Calculated properties

Crystal	System	Method	Al-In distance in the product between the atoms that were meant to bond [Å]	Cl-N bond length of the newly formed bond in the product [Å]
clean (11-20) surface of InN	reaction AlCl3(g) → AlCl2* + Cl* (dissociative adsorption; AlCl2 goes to the In atom and Cl to the N atom) at two bonded surface atoms (bare In and bare N), 1.40 nm² surface cell	r2SCAN+rVV10	2.61	1.78